DFT results

1. gaseous GeCl(NH3), name: amminechlorogermanium: ωB97M-V//ωB97X-D3(BJ) (remark: not checked against measurements) AIE 6.23 eV
2. a free-standing (010) film of 6 cation layers cut from monoclinic (P21/c) HfO2, with 2 HF taken up on each face per 26 Å² cell: r2SCAN+rVV10 (remark: not checked against measurements) cation Bader charge averaged over cation layer 1 on both sides (layer 1 = outermost) 2.70 e, cation Bader charge averaged over cation layer 2 on both sides (layer 1 = outermost) 2.65 e, cation Bader charge averaged over cation layer 3 on both sides (layer 1 = outermost) 2.65 e
3. Ni2NbSn in Fm-3m, r2SCAN structure: HSE06 + Boltzmann transport with a constant mean free path (remark: the same calculation in r2SCAN missed its lab check; the lattice has imaginary phonons at 295 K in one or more functionals) apparent Hall density at T = 295 K based on the magnitude of the average R_H 2.58 ×10²² cm⁻³, μ_H/λ at 295 K (mean free path λ in nm) 1.97 cm²/Vs
4. fluorine-passivated α-Al2O3(0001) with 10.2 fluorine atoms per nm², reaction Al(PMe3)* + 3 F* → Al vacancy + AlF3(PMe3)(g) at a top Al atom (originally bonded to 3 F and 3 O), on a reconstructed surface, cell area 1.37 nm²: r2SCAN+rVV10 (remark: not checked against measurements; a state may be metastable; the starting site has a lower form; the surface has many rebuilt forms, and lower ones may exist) E_des(etch product) 5.25 eV
5. a-SiO2 with a surface OH coverage of 4.1 per nm², MoCl5 adsorbed on a full inhibitor layer of methanesulfonic acid (bound by MeSO3H + OH* → CH3SO3* + H2O; 3.4 per nm²), less one molecule per cell,, 1.45 nm² periodic slab model: HSE06-D3(BJ)//r2SCAN+rVV10 (remark: not checked against measurements; one patch of a glass that a learned potential made; the slab has a lower form) non-dissociative adsorption energy (negative if bound) -1.01 eV
6. Ir(acac)(CO)2 + CH3CH2I → Ir(C2H5)(acac)I(CO)2 (gas-phase oxidative addition), acac: acetylacetonate: ωB97X-D3(BJ) (remark: the path may end in a higher isomer of the product) ΔS_rxn at 298 K and 1 bar -183.4 J/(mol K), zero-point vibrational energy contribution to the heat of reaction 3.9 kJ/mol
7. free-standing (110) slab of tetragonal (P42/nmc) Hf0.5Zr0.5O2 with 6 cation layers, 3.6 x 3.6 x 5.2 Å reference cell for hkl, interleaved Hf and Zr planes, top and bottom surfaces each with 3 H2O adsorbed per 26 Å² cell: r2SCAN+rVV10 (remark: the same calculation in HSE06 missed its lab check; some molecules are loosely bound and turn easily; sensitive to the arrangement of H; the k-mesh can miss a band edge) IE from the bulk valence band edge (higher-E_vac face) 6.37 eV, ionisation energy from the bulk band edge (face with the lower vacuum level) 6.05 eV
8. bare β-Si3N4(0001), Cl atom (bonded to Si of the surface; one of 3 alike) of reacted AlCl3 (split into Al (on N) and 3 × Cl (on Si)), coverage 0.67 per nm²: PBEsol ΔSCF on r2SCAN+rVV10 geometries (remark: not checked against measurements; the surface is metastable, as it has a lower form; other products may be lower) ΔE_B(Cl 2p3/2) relative to Al-bonded Cl in AlCl3 gas -1.33 eV
9. C2H2* → 2 CH* on Si-precovered Ir(111) (16.5 Si/nm²), periodic surface cell of 1.03 square nanometres: RPBE//rev-vdW-DF2 (remark: the layer has a lower arrangement that the search missed; the surface itself rearranges; the layer is metastable; the clean surface's value is doubtful) E_TS(covered) − E_TS(clean), both relative to the gas phase 0.92 eV
10. hydroxylated monoclinic ZrO2(-111), with 4.5 bridging OH per nm², reaction O-H* + ZrCp(NMe2)3 → O-Zr(NMe2)3* + CpH (first ligand exchange), 1.33 nm² cell: ωB97M-V//r2SCAN+rVV10 (remark: not checked against measurements) E_rxn (separated products vs. separated reactants) -2.43 eV, E(adsorbed products) − E(separated reactants), before desorption -3.20 eV, desorption energy E_des (gaseous product) 0.77 eV
11. the reaction SiH2Cl2* → SiHCl2* + H* on Co/Si-terminated CoSi(100) precovered with 8.5 Cl per nm², 1.17 nm² cell: optB88-vdW//rev-vdW-DF2 (remark: the same calculation in rev-vdW-DF2 missed its lab check on clean surfaces' barriers; the surface itself rearranges; it may split as it lands; getting through the layer probably has a higher barrier; the top lies below the separated reactants or products) E_TS − E_IS, with the adsorbed reactant as initial state 1.12 eV
12. gas-phase reaction InF3 → InF2 + F: ωB97M(2)//PBE0-D3(BJ) (remark: not checked against measurements) bond dissociation energy at 298 K (as an enthalpy) 424.4 kJ/mol
13. low-density amorphous InGaZnO4 (5.53 g/cm³), O atom (bonded to 2 Ga and 1 Zn; 2.88 Å from the defect) at an O vacancy holding two H (charge 0; as two H on metals; the missing O was bonded to 1 In and 2 Ga; nearest metals Ga at 1.6 Å, In at 2.2 Å, Ga at 2.5 Å, Zn at 2.9 Å and Ga at 3.6 Å): r2SCAN meta-GGA (remark: such values missed their lab check; a learned potential made the glass) nuclear quadrupole coupling constant C_Q of ¹⁷O 4.82 MHz, electric-field-gradient (EFG) asymmetry η 0.10
14. In-Ga-O in the amorphous phase (In:Ga at. ratio 3:1), H atom (neighbours In at 1.80 Å (which has 5 O), In at 1.92 Å (5 O); nearest O at 2.48 and 2.51 Å) at interstitial H (charge -1; as H on metal; nearest metals In at 1.8 Å, In at 1.9 Å, Ga at 2.8 Å, Ga at 3.2 Å and In at 3.5 Å): LAK on r2SCAN geometries (remark: such values missed their lab check, which had only other elements; a learned potential made the glass; usually not the lowest form at this charge) ²H C_Q 0.067 MHz, electric-field-gradient (EFG) asymmetry η 0.23
15. interstitial O at the asymmetric 52.2° grain boundary (3 -4 0)/(2 -11 10) (Σ75) in CsCl-type NiAl, site ranked 45 of 141 from the most stable by a learned potential, 0.81 solute atoms per nm²: r2SCAN meta-GGA minimum O–Al separation 1.74 angstrom, Voronoi volume of the O solute 10.1 Å3
16. Ir3 cluster on Pt(111), lowest total energy among the structures sampled, no cluster-surface reaction: DFT (PBEsol) (remark: the same calculation in r2SCAN+rVV10 missed its lab check) E_b/n relative to isolated adatoms (positive = attractive) 0.90 eV, energy required to detach a single atom from the cluster onto the bare surface as an isolated adatom 1.50 eV, E/atom above the bulk metal 1.89 eV, average binding energy per atom of the supported cluster, free-atom reference (positive = bound) 6.48 eV
17. the gas-phase reaction W(NtBu)2(NMe2)2 → W(NtBu)2H(NMe2) + MeN=CH2: transition-state theory on ωB97M(2)//PBE0-D3(BJ) (remark: not checked against measurements) common logarithm of the unimolecular rate coefficient in the high-pressure limit (s⁻¹), 200 °C -10.9, common logarithm of the unimolecular rate coefficient in the high-pressure limit (s⁻¹), 300 °C -6.8, common logarithm of the unimolecular rate coefficient in the high-pressure limit (s⁻¹), 400 °C -3.9
18. the gas-phase dissociative electron attachment e⁻ + Ta(vinyl)F4 → TaF4 + C2H3⁻: r2SCAN-D4//ωB97X-D3(BJ) (remark: not checked against measurements) thermochemical threshold at 0 K 2.81 eV
19. 180°-twisted (antiparallel) ZrSe2 bilayer whose stacking slides from AbC AcB to AbC BaC, layers pressed together at 8 GPa, registry given from bottom to top, anions as capital letters: r2SCAN+rVV10 (remark: this method missed its lab check) Frenkel–Kontorova width of a shear-type domain wall 2.13 nm
20. the reaction HCO* → CH* + O* on Si-terminated NbSi2(10-12): optB88-vdW//rev-vdW-DF2 (remark: not checked against measurements; the surface itself rearranges) ΔE_rxn (species adsorbed separately) -1.96 eV
21. In-Zn-O in the amorphous phase (In:Zn at. ratio 1:1), O atom (bonded to 1 In and 3 Zn; 3.61 Å from the defect) at an O vacancy (charge 0; the missing O was bonded to 4 In; nearest metals In at 1.9 Å, In at 2.1 Å, In at 2.2 Å, In at 2.4 Å and Zn at 3.5 Å): HSE06 on r2SCAN geometries (remark: such values missed their lab check; a learned potential made the glass; it may ionize in a larger cell; the sign means little, as η is near 1) nuclear quadrupole coupling constant C_Q of ¹⁷O -3.41 MHz
22. amorphous phase of In-Ga-Zn-O with 5:1:3 cation stoichiometry, O atom (bonded to 3 In and 1 Zn at 2.10 to 2.14 Å), quenched structure 4, no defects: r2SCAN meta-GGA (remark: such values missed their lab check; a learned potential made the glass) nuclear quadrupole coupling constant C_Q of ¹⁷O -2.95 MHz, electric-field-gradient (EFG) asymmetry η 0.56
23. one F atom filling a single Ti vacancy 0.2 Å beneath the Si/Ti-terminated (0001) facet of Ti5Si3, relaxed F position: off-site: RPBE on rescaled rev-vdW-DF2 geometries (remark: the same calculation in rev-vdW-DF2 missed its lab check on pure metals) energy to replace one titanium atom with fluorine, referred to gaseous HF less half a molecule of H2 and to solid titanium -0.27 eV, energy of the impurity at this site relative to the same kind of site 5.1 Å deep (negative means more stable here) -2.22 eV
24. reaction Al(Me-amd)* → Al* + Me-amd* on Al-terminated θ-CuAl2(001), Me-amd: N,N'-dimethylacetamidinate: RPBE//rev-vdW-DF2 E_TS − E_IS, with the adsorbed reactant as initial state 0.05 eV